DFT results

C21H21NO (P1, triclinic); r²SCAN+rVV10; mean Bader charge (C) 0.07 e; mean Bader charge (H) 0.05 e; mean Bader charge (O) -1.22 e; mean Bader charge (N) -1.28 e
La3Nb2N6 (I4/mmm, tetragonal); r2SCAN; mean Bader charge (La) 1.88 e; mean Bader charge (Nb) 2.19 e; mean Bader charge (N) -1.67 e
Pd14Te (P-1, triclinic); r2SCAN; mean Bader charge (Pd) -0.03 e; mean Bader charge (Te) 0.44 e
Mn2(SO4)3 (C2/c, monoclinic); r²SCAN+U; mean Bader charge (Mn) 1.96 e; mean Bader charge (S) 4.10 e; mean Bader charge (O) -1.35 e
Rh2In5 (C2/m, monoclinic); r2SCAN; mean Bader charge (Rh) -0.93 e; mean Bader charge (In) 0.37 e
LaCu2Ge2 (I4/mmm, tetragonal); r2SCAN; mean Bader charge (La) 1.53 e; mean Bader charge (Cu) -0.17 e; mean Bader charge (Ge) -0.60 e
MnFeIrGa (F-43m, cubic); r2SCAN; mean Bader charge (Mn) 0.73 e; mean Bader charge (Fe) 0.20 e; mean Bader charge (Ir) -1.37 e; mean Bader charge (Ga) 0.44 e
Hf6AuIn (Pm-3, cubic); r2SCAN; mean Bader charge (Hf) 0.64 e; mean Bader charge (Au) -2.33 e; mean Bader charge (In) -1.50 e
Ta3Mn2Ru (P4/mmm, tetragonal); r2SCAN; mean Bader charge (Ta) 0.88 e; mean Bader charge (Mn) -0.68 e; mean Bader charge (Ru) -1.27 e
Cu2AuInS4 (I-42m); r2SCAN; mean Bader charge (Cu) 0.63 e; mean Bader charge (Au) 0.25 e; mean Bader charge (In) 1.30 e; mean Bader charge (S) -0.70 e
Tl3NpBr6 (P2_1/c, monoclinic); r²SCAN+U; mean Bader charge (Tl) 0.72 e; mean Bader charge (Np) 1.99 e; mean Bader charge (Br) -0.69 e
MnFe3 (P6_3/mmc, hexagonal); r2SCAN; mean Bader charge (Mn) 0.45 e; mean Bader charge (Fe) -0.15 e
Er5Au2Bi (I4/mcm); r2SCAN; mean Bader charge (Er) 1.36 e; mean Bader charge (Au) -2.35 e; mean Bader charge (Bi) -1.97 e
YMg5Pd2 (Immm, orthorhombic); r2SCAN; mean Bader charge (Y) 1.68 e; mean Bader charge (Mg) 1.16 e; mean Bader charge (Pd) -3.74 e
Hf2Pd3 (Cmcm, orthorhombic); r2SCAN; mean Bader charge (Hf) 1.73 e; mean Bader charge (Pd) -1.15 e
UTe4Br5 (P-1, triclinic); r²SCAN+rVV10; mean Bader charge (U) 2.21 e; mean Bader charge (Te) 0.19 e; mean Bader charge (Br) -0.59 e
Sr6SbAs2P (P21/c); r²SCAN+rVV10; mean Bader charge (Sr) 1.39 e; mean Bader charge (Sb) -2.06 e; mean Bader charge (As) -2.09 e; mean Bader charge (P) -2.12 e
Sr2PdAu3Ga4 (P-4m2, tetragonal); r2SCAN; mean Bader charge (Sr) 1.44 e; mean Bader charge (Pd) -0.69 e; mean Bader charge (Au) -1.16 e; mean Bader charge (Ga) 0.32 e
BaLaMnNbO6 (P1); r²SCAN+U; mean Bader charge (Ba) 1.57 e; mean Bader charge (La) 2.16 e; mean Bader charge (Mn) 1.55 e; mean Bader charge (Nb) 2.80 e; mean Bader charge (O) -1.35 e
Hf2MnCo6 (Fmmm, orthorhombic); r2SCAN; mean Bader charge (Hf) 1.56 e; mean Bader charge (Mn) 0.00 e; mean Bader charge (Co) -0.52 e
YAmN2 (R-3m, rhombohedral); r2SCAN; mean Bader charge (Y) 1.94 e; mean Bader charge (Am) 1.65 e; mean Bader charge (N) -1.79 e
Ni8Ga (I4/mmm, tetragonal); r2SCAN; mean Bader charge (Ni) -0.06 e; mean Bader charge (Ga) 0.46 e
CdReF6 (R-3); r2SCAN; mean Bader charge (Cd) 1.57 e; mean Bader charge (Re) 2.57 e; mean Bader charge (F) -0.69 e
VIrB3 (Cmcm, orthorhombic); r2SCAN; mean Bader charge (V) 1.34 e; mean Bader charge (Ir) -0.29 e; mean Bader charge (B) -0.35 e
BaMg6Sn2 (P4/mmm); r2SCAN; mean Bader charge (Ba) 1.25 e; mean Bader charge (Mg) 0.54 e; mean Bader charge (Sn) -2.24 e
Ba2CeTiO6 (C2/m); r2SCAN; mean Bader charge (Ba) 1.58 e; mean Bader charge (Ce) 2.29 e; mean Bader charge (Ti) 2.35 e; mean Bader charge (O) -1.30 e
Mg9InSn2 (P4/mmm, tetragonal); r2SCAN; mean Bader charge (Mg) 1.18 e; mean Bader charge (In) -3.52 e; mean Bader charge (Sn) -3.55 e
Ba2CaGa2O6 (I4/mmm, tetragonal); r2SCAN; mean Bader charge (Ba) 1.53 e; mean Bader charge (Ca) 1.60 e; mean Bader charge (Ga) 1.88 e; mean Bader charge (O) -1.41 e
SrMgBr4 (P2/m, monoclinic); r²SCAN+rVV10; mean Bader charge (Sr) 1.57 e; mean Bader charge (Mg) 1.72 e; mean Bader charge (Br) -0.82 e
Nd3CoAlS7 (P6_3, hexagonal); r2SCAN; mean Bader charge (Nd) 1.99 e; mean Bader charge (Co) 0.95 e; mean Bader charge (Al) 2.36 e; mean Bader charge (S) -1.33 e
Ti7Ga3 (C2/m, monoclinic); r2SCAN; mean Bader charge (Ti) 0.67 e; mean Bader charge (Ga) -1.55 e
NiBSe3 (C2/m, monoclinic); r²SCAN+rVV10; mean Bader charge (Ni) 0.52 e; mean Bader charge (B) 0.62 e; mean Bader charge (Se) -0.38 e